First-principles data

CH3CHCH adsorbed on Si-terminated CoSi2(111) precovered with 16.1 Si per nm², 1.12 nm² cell by rev-vdW-DF2 → shortest bond from adsorbate C to surface Si 1.86 Å, C-H bond length within the adsorbate 1.10 Å, longest C-C bond length within the adsorbate 1.49 Å
SiCl3CH2CHCH2* on NiSi(010) (Ni/Si termination, cell with b < a < c) by rev-vdW-DF2 → shortest bond from adsorbate C to surface Si 1.92 Å, shortest bond from adsorbate Cl to surface Ni 2.62 Å, C-C bond length within the adsorbate 1.54 Å, C-Si bond length within the adsorbate 1.85 Å, longest Si-Cl bond length within the adsorbate 2.08 Å
cyclo[CH2CHCHCHCHCH] adsorbed on Ru/Si-terminated CsCl-type RuSi(110) precovered with 14.4 Si per nm², slab cell with a surface area of 0.97 nm² by rev-vdW-DF2 → shortest bond from adsorbate C to surface Si 1.91 Å, longest C-C bond length within the adsorbate 1.53 Å